DFT results

Cu_Ti in a-TiSi, mean value over the sites sampled by PBEsol on r²SCAN geometries (remark: not checked against measurements; a learned potential made the glass) -> substitutional energy with respect to bulk copper and bulk titanium 1.49 eV
Si(100)-(2×1):H with one H per dimer atom, reaction B2H6 → B2H5* + H* (opening one of the surface's Si-Si bonds), A = 1.18 nm² per cell by HSE06-D3(BJ)//r²SCAN+rVV10 (remark: not checked against measurements) -> final-state energy with products adsorbed, relative to reactants at infinite separation 0.56 eV
CH3CH(CH2)CH3 ligand loss, Al(CH3CH(CH2)CH3)(CH2CHCH2)* → Al(CH2CHCH2)* + CH3CH(CH2)CH3*, on the Al/Co-terminated (110) face of CoAl by harmonic transition-state theory on optB88-vdW//rev-vdW-DF2 (remark: the same calculation in rev-vdW-DF2 missed its lab check on barriers) -> log10(k1/s⁻¹), forward step, T = 200 °C 0.4, log10(k1/s⁻¹), forward step, T = 300 °C 2.4, log10(k1/s⁻¹), forward step, T = 400 °C 3.8, base-10 logarithm of the per-site reverse rate constant in s⁻¹ at 300 °C and unit coverages 4.9
interstitial O in amorphous In-Ga-Zn oxide (In:Ga:Zn = 3:1:2), charge -2, as an oxide ion, with O bonded to Ga at 1.90 Å, Ga at 1.92 Å, Zn at 1.96 Å by DFT-r2SCAN (remark: a learned potential made the glass) -> highest harmonic frequency from a partial Hessian of the defect atoms only 617 1/cm, QTAIM charge of that O atom -1.33 e
interstitial H near the interface of HfO2/SiO2 on Si0.75Ge0.25(001) strained to Si, 0.6 Å into the amorphous SiO2 from interface 4, the lower (001) face of Si0.75Ge0.25 against SiO2, bonded to 2 Si at charge +1, bonded to 1 Si at charge -1 by DFT-r2SCAN (remark: one site in one model; a lower state of another sort isn't counted; its depth differs with its charge; the same calculation in HSE06 missed its lab check) -> effective correlation energy U (negative for negative-U behavior), charge state 0 -0.45 eV
clean Ru(0001) vs. SiOCH modelled as methylated a-SiO2 with 2.8 Si-CH3/nm² and 1.4 OH/nm², initial uptake of bis(ethylcyclopentadienyl)ruthenium after the inhibitor hexafluoroacetylacetone (enol) (100 Pa; a full layer wherever it stays), precursor gas at 10 Pa by transition-state theory on r²SCAN+rVV10 (no better than guessing on published processes) (remark: this method missed its lab check on sticking probabilities; first steps on ideal surfaces, not a film's selectivity; one patch of a glass that a learned potential made; the slab may have a lower form; this approach missed its lab check on selectivity; uptake on Ru(0001) is rough; uptake on SiOCH may be too high) -> log10 of the uptake rate ratio of Ru(0001) to SiOCH at 250 °C 13.2, log10 of the uptake rate ratio of Ru(0001) to SiOCH at 350 °C 10.2
the gas-phase dissociative electron attachment e⁻ + TiMeCl3 → TiCl3⁻ + CH3 by CCSD(T)//ωB97X-D3(BJ) (remark: not checked against measurements; some of this molecule's thresholds have a large triples correction) -> thermochemical threshold at 0 K 0.41 eV
anatase TiO2, (101) film at +1% biaxial strain, space group C2/m, the ideal anatase cell's axes, single domain at 0 K and fixed strain by DFT (LDA) (remark: the same calculation in r2SCAN+rVV10 missed its lab check) -> average total (electronic + ionic) dielectric constant 47.5, through-thickness static relative permittivity 45.4, static k-value in the a direction 49.7, b-axis static dielectric constant 64.8, static permittivity εc 28.0
amorphous In2O3, In atom (bonded to 5 O at 2.11 to 2.17 Å), defect-free, quenched sample 4 by r²SCAN with semicore states (remark: such values missed their lab check, which had only other elements; a learned potential made the glass) -> indium-115 quadrupolar coupling C_Q 314 MHz
cubic rhodium aluminide (RhAl) (Pm-3m), randomly placed Cu atoms on Al sites, 2.8 defects per 100 lattice sites, i.e. 6% of the Al sublattice by DFT-PBEsol -> root-mean-square displacement of atoms from their ideal lattice positions 0.02 angstrom, largest principal strain against the perfect crystal at equal volume (in any cell, uncertain by up to 2 points) 0.1 %
surface reaction Ru(C6H6)(chd)(ads) → Ru(C6H6)(ads) + chd(ads) on Ru(10-15), chd: 1,3-cyclohexadiene by rev-vdW-DF2 (remark: the barrier may be too low, as DFT didn't follow the whole path; DFT didn't follow the whole path) -> stretched Ru-C bond length in the TS geometry (bond breaking) 2.94 angstrom, magnitude of the TS imaginary frequency with the slab atoms held fixed 65 1/cm, q_Bader(ads) at the TS -0.80 e, ZPE correction to the forward barrier -0.08 eV
ZrAl3-type InPd3, r2SCAN-optimized geometry by PBEsol + Boltzmann transport with a constant mean free path (remark: the same calculation in r2SCAN missed its lab check) -> initial slope dρ_H/dB of the ordinary Hall resistivity for B ∥ a at 295 K (negative if electron-like) 14.9 ×10⁻¹⁰ m³/C, low-field ordinary Hall coefficient RH at 295 K for B ∥ c -1.25 ×10⁻¹⁰ m³/C, ordinary Hall coefficient R0 in the weak-field limit at 295 K, averaged over directions (negative for electron-like carriers) 9.50 ×10⁻¹⁰ m³/C
aqueous cleavage of the Si-O bond of SiF3-OSi(CH3)3 (a cluster model of a silylated oxide or low-k film) by water, associative reaction in pure water with 3 more waters included explicitly by ωB97M-V/C-PCM//B3LYP-D4 (remark: this method missed its lab check; a lower path may exist) -> maximum Gibbs energy rise from the reactants or any minimum to a later transition state at 25 °C 79.8 kJ mol⁻¹, log10 of the Eyring rate constant per bond (s⁻¹) in pure water at 25 °C -1.2
methylated amorphous SiO2 as a model for SiOCH, with 2.8 Si–CH3 nm⁻² and 1.4 OH nm⁻², reaction O-H* + HBpin → O-B(pin)* + H2 (HBpin = pinacolborane), A = 1.45 nm² per cell by r²SCAN+rVV10 (remark: this method missed its lab check on barriers; one patch of a glass that a learned potential made; the slab may have a lower form) -> Ea from the adsorbed state 1.68 eV, TS energy relative to separated reactants 0.92 eV
bare wurtzite ZnO(10-10), surface Zn atom (bonded to 3 O, and to Cl of the adsorbate; 0.1 Å above the adsorbate-free surface's top heavy atom; one of 4 alike) beside the adsorbed product of the step HfCl3* → HfCl2* + Cl* (earlier: HfCl4 dissociates at its bond to Cl), coverage 0.75 per nm² by r²SCAN ΔSCF on r²SCAN+rVV10 geometries (remark: its lab check passed, but had no case like this; its calibration, in a metal, may not carry over; the product may have lower forms) -> BE(Zn 2p3/2) relative to E_vac of the surface prior to adsorption (single-line experimental calibration) 1026.77 eV
adsorbed TiBr4 on clean Pnma NiSi(010), with b the shortest cell edge, associative (non-dissociative) adsorption at 0.89 nm⁻² by rev-vdW-DF2 (remark: not checked against measurements; may include a relaxation of the slab itself; the thin slab distorts; the surface is metastable, as it has a lower form; at best metastable, as a reacted form is lower in r2SCAN+rVV10) -> adsorption energy E_ads (negative = exothermic) -1.97 eV